[r2SCAN+rVV10] GaS monolayer, free-standing, with one top-side S point vacancy and one Re atom, adsorbed state for incidence from below: Re Bader charge = 0.60 e, Hirshfeld spin population of Re, N↑ − N↓ = 5.13 μB, total magnetization = 5 μB, shortest rhenium–sulfur distance = 2.66 angstrom
[r2SCAN] Mo (Im-3m), (100) cleavage through a layer of substitutional Re on Mo sites, Γ_Re = 2.52 nm⁻² (1 per 4 primitive 2D cells), cell charge q = 0, cut between atomic planes spaced by 1.58 Å, post-cleavage state with Re on the geometry-optimized surface (remark: r2SCAN probably overstates the clean faces' magnetism): net Bader charge of rhenium = -0.70 e, closest Re-Mo contact = 2.457 angstrom, Re height above the topmost host atom = -0.10 angstrom